Q: What does HSE06 on r2SCAN geometries give for an O atom (bonded to 3 Ga; 3.01 Å from the defect) at an O vacancy (charge +2; the missing O was bonded to 3 Ga; nearest metals Ga at 2.4 Å, Ga at 2.5 Å, Ga at 2.6 Å, Ga at 3.5 Å and Ga at 3.5 Å) in Ga2O3 with an amorphous structure (remark: such values missed their lab check; a learned potential made the glass; includes a lasting rearrangement of the glass)?
A: The NQCC C_Q for ¹⁷O is 5.36 MHz.

Q: What does LAK on r2SCAN geometries give for an O atom (bonded to 1 In, 1 Ga and 2 Zn; 2.82 Å from the defect) at an O vacancy (charge 0; the missing O was bonded to 2 In and 2 Zn; nearest metals Zn at 1.5 Å, Zn at 1.9 Å, In at 1.9 Å, In at 2.4 Å and Ga at 3.5 Å) in InGaZnO4 (amorphous, quench rate = 270 K/ps) (remark: such values missed their lab check; a learned potential made the glass)?
A: The NQCC C_Q for ¹⁷O is 3.13 MHz.

Q: What does HSE06 on r2SCAN geometries give for an O atom (bonded to 1 In and 2 Ga; 3.36 Å from the defect) at an O vacancy holding two H (charge +2; as one H on metal and a hydroxyl; the missing O was bonded to 2 In, 1 Ga and 1 Zn; nearest metals Ga at 1.7 Å, In at 2.2 Å, Zn at 2.6 Å, In at 2.7 Å and Ga at 3.7 Å) in amorphous In-Ga-Zn oxide (In:Ga:Zn = 1:3:2) (remark: such values missed their lab check; a learned potential made the glass)?
A: The NQCC C_Q for ¹⁷O is 5.49 MHz.

Task: estimate the r²SCAN result for an O atom (bonded to 2 In and 2 Ga; 3.37 Å from the defect) at an O vacancy holding one H (charge -1; as H on metal; the missing O was bonded to 2 In and 1 Zn; nearest metals In at 2.0 Å, Zn at 2.3 Å, In at 2.5 Å, Ga at 2.8 Å and Ga at 3.4 Å) in amorphous 3:2:1 indium-gallium-zinc oxide (remark: such values missed their lab check; a learned potential made the glass; it may ionize in a larger cell; metals trap two of the electrons, and in HSE06 such forms are almost never as stable as charge +1).
Answer: NQCC C_Q for ¹⁷O -2.98 MHz and EFG asymmetry parameter η 0.59